DFT results

Q: What does GGA-PBEsol give for Fe on Si's site in beta-Si3N4 (P63/m) (charge -2, 4 unpaired electrons) (remark: its small supercell probably lowers the symmetry; sensitive to a small gap between the defect's levels)?
A: The minimum principal value of the onsite force-constant tensor Φ_ii of the iron atom is 10.2 eV/Å², the middle eigenvalue of the on-site force-constant matrix of Fe is 15.7 eV/Å² and the Fe self-force constant along the stiffest principal axis is 19.9 eV/Å².

Q: What does r²SCAN give for a Fe dopant on a Zn site in rhombohedral ZnInGaO₄ (R3m) (ordered configuration, +2 charge state, 4 unpaired spins)?
A: The minimum principal value of the onsite force-constant tensor Φ_ii of the iron atom is 20.4 eV/Å², the middle eigenvalue of the on-site force-constant matrix of Fe is 20.4 eV/Å² and the Fe self-force constant along the stiffest principal axis is 28.0 eV/Å².

Task: estimate the HSE06 result for a Fe dopant on an Al site in AlN (charge q = 0, 2S = 5).
Answer: minimum principal value of the onsite force-constant tensor Φ_ii of the iron atom 18.0 eV/Å², middle eigenvalue of the on-site force-constant matrix of Fe 20.3 eV/Å² and Fe self-force constant along the stiffest principal axis 20.3 eV/Å²

Q: What does HSE06 give for Fe on C's site in 4H-SiC (P63mc) (4H polytype, quasi-cubic (k) C site, neutral, Fe relaxed off the site, like an interstitial beside a vacancy) (remark: from a small supercell, whose images affect the defect strongly)?
A: The minimum principal value of the onsite force-constant tensor Φ_ii of the iron atom is 13.9 eV/Å², the middle eigenvalue of the on-site force-constant matrix of Fe is 28.6 eV/Å² and the Fe self-force constant along the stiffest principal axis is 28.7 eV/Å².

Q: What does HSE06 give for a Fe dopant on a Ga site in α-Ga₂O₃ (R3̄c) (charge q = 0, 2S = 5)?
A: The minimum principal value of the onsite force-constant tensor Φ_ii of the iron atom is 15.1 eV/Å², the middle eigenvalue of the on-site force-constant matrix of Fe is 18.7 eV/Å² and the Fe self-force constant along the stiffest principal axis is 18.7 eV/Å².

Task: estimate the r²SCAN result for Fe on In's site in zinc-blende InAs (F-43m) (neutral, 5 unpaired electrons) (remark: the host's gap nearly or wholly closes in this functional).
Answer: Fe self-force constant (same in all directions) 7.7 eV/Å²

Q: What does GGA-PBEsol give for a Fe dopant on a Hf site in monoclinic HfO₂ (P2₁/c) (defect charge -1, spin magnetic moment 5 μ_B)?
A: The minimum principal value of the onsite force-constant tensor Φ_ii of the iron atom is 9.3 eV/Å², the middle eigenvalue of the on-site force-constant matrix of Fe is 11.8 eV/Å² and the Fe self-force constant along the stiffest principal axis is 12.1 eV/Å².

Task: estimate the HSE06 result for a Fe dopant on a B site in cubic BN (F4̄3m) (defect charge of +1) (remark: from a small supercell, whose images affect the defect strongly).
Answer: Fe self-force constant (same in all directions) 43.5 eV/Å²

Q: What does r²SCAN give for interstitial Fe in C (Fd-3m) (charge -1, 1 unpaired electron) (remark: rough, as its spin state depends on the k-points)?
A: The minimum principal value of the onsite force-constant tensor Φ_ii of the iron atom is 37.2 eV/Å², the middle eigenvalue of the on-site force-constant matrix of Fe is 55.2 eV/Å² and the Fe self-force constant along the stiffest principal axis is 78.0 eV/Å².